Simulation summary

Task: estimate the PBEsol result for the (11-20) surface of Cr2WMoN4 (space group P-6m2) (5.6 Å film) (remark: doubtful).
Answer: specific surface energy 2.6 J m-2

Task: estimate the r2SCAN result for the CuZnTe2(11-20) surface (space group #156) (8.3 Å film).
Answer: specific surface energy 0.4 J m-2

Task: estimate the MACE-MPA-0 (machine-learned potential) result for the (110) surface of Co4PdAl5 (space group P4/mmm) (4.0 Å film).
Answer: specific surface energy 2.0 J m-2

Task: estimate the HSE06 result for the (110) surface of SrNiIn4 (space group Cmcm) (12.9 Å film) (remark: doubtful: it includes the strain energy of another functional's geometry).
Answer: specific surface energy 0.8 J m-2

Task: estimate the PBEsol result for the PdAu4Ag4(110) surface (space group #139) (12.2 Å film).
Answer: specific surface energy 1.2 J m-2

Task: estimate the HSE06 result for the SrCaAuAl(010) surface (space group #38) (4.4 Å film) (remark: doubtful: it includes the strain energy of another functional's geometry).
Answer: specific surface energy 0.6 J m-2

Task: estimate the r2SCAN result for the Ag9Cu(110) surface (space group #123) (6.1 Å film).
Answer: specific surface energy 1.1 J m-2

Q: What does PBEsol give for the (010) surface of PbCdOCl2 (space group P21/c) (12.0 Å film)?
A: The specific surface energy is 0.2 J m-2.

Task: estimate the WC result for the (001) surface of Au8AgIn2 (space group Immm) (11.8 Å film) (remark: doubtful: it includes the strain energy of another functional's geometry).
Answer: specific surface energy 1.3 J m-2

Q: What does BEEF-vdW give for the CaBi2O4(010) surface (space group #43) (8.9 Å film) (remark: doubtful: it includes the strain energy of another functional's geometry)?
A: The specific surface energy is 0.6 J m-2.

Q: What does PBEsol give for the Rb2VCl3F(100) surface (space group #71) (8.4 Å film) (remark: not the ground state)?
A: The specific surface energy is 0.3 J m-2.

Task: estimate the optB88-vdW result for the Pt2Ag(11-20) surface (space group #164) (12.4 Å film) (remark: doubtful: it includes the strain energy of another functional's geometry).
Answer: specific surface energy 1.8 J m-2

Task: estimate the PBEsol result for the (100) surface of Co2PtNi8 (space group C2/m) (6.1 Å film).
Answer: specific surface energy 3.0 J m-2

Q: What does optB88-vdW give for the (10-10) surface of PtAgBi2 (space group P-3m1) (7.7 Å film) (remark: doubtful: it includes the strain energy of another functional's geometry)?
A: The specific surface energy is 0.7 J m-2.

Q: What does PBEsol give for the LaY5Sb6(010) surface (space group #12) (13.1 Å film)?
A: The specific surface energy is 1.2 J m-2.

Q: What does PBEsol give for the Ru2RhCoAl4(11-20) surface (space group #160) (6.2 Å film)?
A: The specific surface energy is 2.5 J m-2.

Q: What does r2SCAN+rVV10 give for the Ge2Si2C(010) surface (space group #8) (7.2 Å film)?
A: The specific surface energy is 1.5 J m-2.

Q: What does PBEsol give for the CaZnSbH(11-20) surface (space group #160) (4.3 Å film)?
A: The specific surface energy is 0.5 J m-2.

Task: estimate the LDA result for the Zr4GeC2As(11-20) surface (space group #187) (8.4 Å film) (remark: doubtful: it includes the strain energy of another functional's geometry).
Answer: specific surface energy 2.2 J m-2

Q: What does HISS give for the BaNi3(11-20) surface (space group #166) (6.1 Å film) (remark: doubtful: it includes the strain energy of another functional's geometry)?
A: The specific surface energy is 0.1 J m-2.

Task: estimate the PBEsol result for the FeIrGa(10-10) surface (space group #189) (4.1 Å film).
Answer: specific surface energy 2.1 J m-2

Task: estimate the PBEsol result for the (10-10) surface of ScIn2N3 (space group P-3m1) (5.6 Å film).
Answer: specific surface energy 2.5 J m-2

Q: What does PET-OMat-S (machine-learned potential) give for the AuCu3(110) surface (space group #47) (6.4 Å film)?
A: The specific surface energy is 1.2 J m-2.

Task: estimate the vdW-DF-cx result for the (100) surface of Sn2SiGe2 (space group C2/m) (9.4 Å film) (remark: doubtful: it includes the strain energy of another functional's geometry).
Answer: specific surface energy 0.8 J m-2